Calculated properties

* rutile germanium(IV) oxide, vanadium on the Ge site, charge -1, spin 1, about D2h symmetry, nucleus: O with 2 Ge at 1.84 to 1.85 Å and 1 V at 1.97 Å, 1.97 Å from the atom with the most spin, mean of 4 alike: DD-PBE0 on HSE06 geometries (remark: the sign means little, as η is near 1) ¹⁷O CQ -6.27 MHz
* amorphous indium gallium zinc oxide with an atomic ratio of In:Ga:Zn = 4:1:1, Zn atom (neighbours O at 1.87, 1.91 and 1.93 Å; nearest metal In at 3.05 Å; 1.96 Å from the defect) at an O vacancy with one H 4.2 Å away (charge 0; as H on metal; the missing O was bonded to 1 In and 2 Ga; the metals nearest to the vacant site are In at 1.9 Å, Zn at 2.0 Å, In at 2.4 Å, In at 2.5 Å and Ga at 3.4 Å): DFT-r2SCAN (remark: not checked against measurements; a learned potential made the glass; the structure isn't a minimum in HSE06; the isotropic part lacks core polarization; this form is never the stable one in HSE06) isotropic ⁶⁷Zn hyperfine coupling constant 7.4 MHz, ⁶⁷Zn hyperfine tensor eigenvalue closest to zero 0.7 MHz, ⁶⁷Zn hyperfine coupling Ayy (intermediate-magnitude principal value) 3.2 MHz, principal ⁶⁷Zn HFCC (largest in magnitude) 18.3 MHz
* AlCl2I/NiAl(100) (Al-terminated): rev-vdW-DF2 (remark: this method missed its lab check; some starts fell apart, so it may be short-lived) surface binding energy of the adsorbate, Eb (negative if bound) -2.90 eV, formation energy relative to Al(s), HCl(g), HI(g) and H2(g) -5.80 eV
* diamond(100)-(2×1), with one H on each dimer atom, band of the C-H stretch of CH bonded to three C (16 modes per cell), 1.0 nm² cell: DFT-PBEsol (remark: not checked against measurements) IR band intensity per simulation cell (electric field along the surface normal) 130 km/mol
* a single Al adatom on bare WC(0001), ending in W: transition-state theory on r²SCAN+rVV10 (remark: this method missed its lab check on barriers) Γ_hop per path in the easiest direction at 25 °C 1.3e+11 s⁻¹
* MgO [Fm-3m], B on Mg's site next to Sc on Mg's site, charge +1, spin 1/2, about Cs symmetry, nucleus: Sc with 6 O at 2.04 to 2.19 Å, part of the defect, 3.45 Å from the atom with the most spin: DD-PBE0 on HSE06 geometries (remark: not checked against measurements; the sign means little, as η is near 1) ⁴⁵Sc quadrupolar coupling constant CQ 11.1 MHz
* bare wz-ZnO(10-10), recoil ejection of Zn from the surface, θ = 25° from the outward normal, φ random over open azimuths, Zn with 3 Zn-O surface bonds sitting 0.34 Å beneath the highest atom, ER = 9.671 eV, 1.34 nm² cell, T = 0 K, one trajectory: r²SCAN molecular dynamics zinc height increase Δh at 11.55 fs 0.55 Å, zinc height increase Δh at 22.68 fs 1.04 Å, zinc height increase Δh at 35.76 fs 1.53 Å, zinc height increase Δh at 51.78 fs 2.01 Å, zinc height increase Δh at 72.76 fs 2.51 Å, zinc height increase Δh at 102.76 fs 3.01 Å
* crystalline CuCl [F-43m], etch reaction CuCl(s) + en(g) → CuCl(en)(g) (en = ethylenediamine): ωB97M-V//r²SCAN+rVV10 (remark: only r2SCAN+rVV10 has a lab check's verdict) total reaction energy per atom removed 0.42 eV